DFT results

Stillinger-Weber (force field) run on ZnCdHg4S2Te4 (space group P3m1), (1,1) superlattice finished: average volume per atom = 29.3 Å³ per atom